DFT results

Formula; System; Functional; Remark; Result
outward diffusion of O at the Pt(111) surface; the most weakly bound atom of an adsorbed layer of 4.2 O atoms/nm² (2 per cell), with the others left on the surface, from its most stable site up to 2.15 Å deep to that on the surface; rev-vdW-DF2; not checked against measurements; "overall barrier (without zero-point energy) 0.15 eV; zero-point correction to the barrier -0.02 eV; rate prefactor (300 °C) 7.2e+12 s⁻¹"
near-surface outward diffusion of atomic C in the Al-terminated Al3Ta(110) slab; C_sub → C_ads at 1.4 atoms nm⁻², minimum-energy sites, subsurface site taken within the first 2.15 Å; BEEF-vdW on rescaled rev-vdW-DF2 geometries; not checked against measurements; overall barrier (without zero-point energy) 1.76 eV
inward diffusion of N at the Si/Ti-terminated C54-TiSi2(131) surface; axes a < b < c, 1.4 N atoms/nm², from the most stable surface site to the most stable site at most 2.15 Å below the surface; rev-vdW-DF2; not checked against measurements; "overall barrier (without zero-point energy) 1.34 eV; zero-point correction to the barrier -0.03 eV; rate prefactor (300 °C) 9.1e+12 s⁻¹"
sixfold-coordinated site on ScF3(100); ligand transfer F* + Hacac → acac* + HF, which hands acac to a top Sc atom (originally bonded to 6 F), periodic surface cell, 1.62 nm² in area; HSE06-D3(BJ)//r2SCAN+rVV10; "r2SCAN+rVV10 missed its lab check on barriers; a higher saddle may lie on the way; a lower path may exist; a more strongly bound state lies off this path; the barrier may be largely the molecule's release from another site; the saddle covers only part of the step"; overall barrier (largest rise from any state to a later one, desorption included) 0.89 eV